| compound | system | theory | remark | result |
|---|---|---|---|---|
| HCOOH on (111)-oriented rhodium with a preadsorbed MeCp density of 1.9 × 10¹⁴ cm⁻² | 1.57 nm² cell | RPBE//rev-vdW-DF2 | the same calculation in rev-vdW-DF2 missed its lab check on clean surfaces | adsorption energy ΔE_ads (exothermic negative) 0.18 eV |
| SiH4 adsorbed on a silicon-terminated NiSi2(111) slab precovered with 7.8 chlorine atoms per nm² | 1.15 nm² cell | optB88-vdW//rev-vdW-DF2 | the same calculation in rev-vdW-DF2 missed its lab check on clean surfaces | adsorption energy ΔE_ads (exothermic negative) -0.21 eV; change in adsorption energy relative to the clean surface (positive = weaker binding) 0.05 eV |
| adsorbed Al(CH3)F2 on Al-terminated Ni2Al3(10-11) | - | r²SCAN+rVV10//rev-vdW-DF2 | the same calculation in rev-vdW-DF2 missed its lab check | adsorption energy ΔE_ads (exothermic negative) -2.58 eV; E_f (vs. Al(s), CH4(g), HF(g), H2(g)) -4.60 eV |
| CoCp2 adsorbed on hydroxylated β-Ga2O3(010), with 5.8 terminal OH and 5.8 bridging OH per nm² | coverage 0.73 per nm², intact | r²SCAN+rVV10 | not checked against measurements | adsorbate binding energy E_b (more negative = stronger binding) -0.99 eV |